We ran HISS on a regular Si atom (as a self-trapping site) near the interface of HfO2/SiO2 on Si(001) (model 2) (2.3 Å into the amorphous SiO2 from interface 3, the second interface of SiO2 with HfO2, at a site bonded to 4 O) (remark: one site in one model; shallow levels aren't counted) and found that its defect charge stable across the Si bandgap is 0.00 e.